{"compound": "Cs2Cr4O13", "space_group": "P21/c", "method": "r²SCAN shifted to the HSE06 gap", "refractive index n_b at 589 nm": 1.99, "refractive index at 589 nm for light polarized at 11° to a": 2.02, "589 nm refractive index for polarization 23° off the c-axis": 2.04}
{"compound": "Al3GaW3Ge2", "space_group": "C2", "method": "DFT (r2SCAN)", "mean Bader charge on tungsten atoms [e]": -0.94, "mean Bader charge on gallium atoms [e]": -0.47, "mean Bader charge on aluminum atoms [e]": 1.67, "mean Bader charge on germanium atoms [e]": -0.86}
{"compound": "Pt2Zr2Mg", "space_group": "P4/mbm", "method": "DFT (r2SCAN)", "g(E_F) [per eV per atom]": 0.59}
{"compound": "ordered In0.5Al0.5S", "space_group": "C2/m", "method": "hybrid DFT (HSE06)", "computed smallest direct band-gap energy E_g,dir [eV]": 1.55, "computed fundamental gap including spin–orbit effects [eV]": 1.01}
{"compound": "V2PdBaO8", "space_group": "P-3", "method": "hybrid DFT (HSE06)", "computed smallest direct band-gap energy E_g,dir [eV]": 3.45, "computed fundamental gap including spin–orbit effects [eV]": 3.33}
{"compound": "Rb2HgNp2Se6", "space_group": "C2/m", "method": "hybrid DFT (HSE06)", "computed energy band gap [eV]": 1.99}
{"compound": "TiInTl2Br6", "space_group": "P-1", "method": "r²SCAN+U+rVV10", "site-resolved magnetic moment (Ti) [Bohr magnetons]": 0.89}
{"compound": "BaO2F", "space_group": "Cm", "method": "r²SCAN shifted to the HSE06 gap", "computed blueshift of the absorption onset from the bandgap [eV]": 0.12, "E_onset (direct absorption, α = 10/μm) [eV]": 2.59, "direct-transition absorption coefficient α(589 nm) [per μm]": 0.00, "theoretical maximum power conversion efficiency of a 0.5 μm thick solar cell from direct absorption [%]": 15.3}
{"compound": "Zn2GeF8", "space_group": "C2/m", "method": "DFT (r2SCAN)", "second-order elastic constant C46 [GPa]": 3.0}
{"compound": "PbTe3", "space_group": "I4/mmm", "method": "hybrid DFT (HSE06)", "computed energy band gap [eV]": 0.00}
{"compound": "SnLa2CaN", "space_group": "P4/mmm", "method": "r²SCAN+rVV10", "N quadrupolar coupling constant C_Q (absolute value) [MHz]": 1.22, "highest nuclear quadrupole resonance frequency of nitrogen [MHz]": 0.914}
{"compound": "Ga6IrY", "space_group": "P4/mmm", "method": "DFT (r2SCAN)", "shear modulus [GPa]": 33.1, "modulus of elasticity [GPa]": 89.2, "Poisson coefficient": 0.35, "ρ [g cm⁻³]": 7.98, "bulk modulus B [GPa]": 98.0, "universal anisotropy index A^U": 0.23}